Calculated properties

We ran PBEsol on AcPd3 (space group Pm-3m) and found that its e-ph-limited resistivity at room temperature, minimised over current direction is 6.60 μΩ-cm, its ratio of the resistivity along the least conductive direction to that along the most conductive is 1.00, its phonon-limited electrical resistivity at 77 K from the Ziman formula is 1.34 μΩ-cm, its temperature coefficient of resistivity (TCR) due to electron-phonon scattering at room temperature is 0.35 % per K, its Drude scattering time τ at room temperature is 33.3 fs and its PBEsol plasma energy is 4.72 eV.

We ran PBEsol on Ca2YbGa2H2 (space group I4/mmm) and found that its e-ph-limited resistivity at room temperature, minimised over current direction is 27.42 μΩ-cm, its ratio of the resistivity along the least conductive direction to that along the most conductive is 7.61, its phonon-limited electrical resistivity at 77 K from the Ziman formula is 8.61 μΩ-cm, its temperature coefficient of resistivity (TCR) due to electron-phonon scattering at room temperature is 0.34 % per K, its Drude scattering time τ at room temperature is 7.6 fs and its PBEsol plasma energy is 4.08 eV.

When AgCuPt2 (space group R-3m) is calculated with PBEsol, the e-ph-limited resistivity at room temperature, minimised over current direction is 3.26 μΩ-cm, the ratio of the resistivity along the least conductive direction to that along the most conductive is 1.50, the phonon-limited electrical resistivity at 77 K from the Ziman formula is 0.63 μΩ-cm, the temperature coefficient of resistivity (TCR) due to electron-phonon scattering at room temperature is 0.35 % per K, the Drude scattering time τ at room temperature is 28.6 fs and the PBEsol plasma energy is 6.83 eV.

When B2HfInTi2 (space group R3m) is calculated with PBEsol, the e-ph-limited resistivity at room temperature, minimised over current direction is 32.19 μΩ-cm, the ratio of the resistivity along the least conductive direction to that along the most conductive is 7.13, the phonon-limited electrical resistivity at 77 K from the Ziman formula is 7.04 μΩ-cm, the temperature coefficient of resistivity (TCR) due to electron-phonon scattering at room temperature is 0.38 % per K, the Drude scattering time τ at room temperature is 10.8 fs and the PBEsol plasma energy is 3.17 eV.